{"formula": "bare non-crystalline InGaZnO₄", "case": "surface Ga atom (bonded to 4 O, and to Cl of the adsorbate; 2.1 Å below the adsorbate-free surface's top heavy atom) beside intact adsorbed HfCl4, coverage 0.86 per nm²", "xc": "HSE06 ΔSCF on r2SCAN+rVV10 geometries", "remark": "its lab check passed, but had no case like this; one small patch, and a learned potential made the glass; its calibration, in a metal, may not carry over", "binding energy Eb of the gallium 2p3/2 level with respect to the vacuum level of the surface without adsorbates (calibrated to one measured line) [eV]": 1123.76}
{"formula": "GaAs(100)-(2×2), ending in As-S pairs", "xc": "HSE06 ΔSCF on r2SCAN+rVV10 geometries", "remark": "its lab check passed, but had no case like this; its calibration, in a metal, may not carry over", "EB(Ga 2p3/2) (interior site ~6 Å deep, E_vac = 0, calibrated to one experimental line) [eV]": 1122.08, "EB(As 3d5/2) (interior site ~6 Å deep, E_vac = 0, calibrated to one experimental line) [eV]": 46.12}
{"formula": "bare (101̄0) face of GaN", "case": "surface Ga atom (bonded to 3 N, and to N of the adsorbate; 0.1 Å below the adsorbate-free surface's top heavy atom) beside intact adsorbed aniline, coverage 1.01 per nm²", "xc": "HSE06 ΔSCF on r2SCAN+rVV10 geometries", "remark": "its lab check passed, but had no case like this; its calibration, in a metal, may not carry over", "binding energy Eb of the gallium 2p3/2 level with respect to the vacuum level of the surface without adsorbates (calibrated to one measured line) [eV]": 1121.87}
{"formula": "fluorinated β-Ga2O3(010), with 2.9 terminal F and 8.7 bridging F per nm²", "xc": "r2SCAN ΔSCF on r2SCAN+rVV10 geometries", "remark": "its lab check passed, but had no case like this; the surface is metastable, as it has a lower form; its calibration, in a metal, may not carry over", "EB(Ga 2p3/2) (interior site ~5 Å deep, E_vac = 0, calibrated to one experimental line) [eV]": 1124.60}
{"formula": "amorphous SiO₂ with 4.1 OH groups/nm²", "case": "Ga atom (in a molecule with no bond to the surface; bonded to 3 C) of intact adsorbed GaMe3, coverage 0.69 per nm²", "xc": "PBEsol ΔSCF on r2SCAN+rVV10 geometries", "remark": "its lab check passed, but had no case like this; one small patch, and a learned potential made the glass; the surface is metastable, as it has a lower form; its calibration, in a metal, may not carry over", "binding energy Eb of the gallium 2p3/2 level with respect to the vacuum level of the surface without adsorbates (calibrated to one measured line) [eV]": 1122.11}